DFT results

formula, space group, system, functional, longitudinal sound velocity vl (polycrystalline) [km/s], vt (polycrystal) [km/s], Debye temperature (elastic) [K]
SrCd3O4, Pm-3m, on the lattice of SrEu3O4, PET-OMat-S (machine-learned potential), 3.955, 2.196, 284.8
Mg4SnSiO8, F-43m, -, rigid-ion Morse (force field), 7.429, 3.748, 566.5
Li6MnCl8, Fm-3m, -, MACE-MPA-0 (machine-learned potential), 5.178, 2.930, 364.3
Al3As2Sb, No. 20, -, SevenNet-l3i5 (machine-learned potential), 5.043, 2.640, 296.3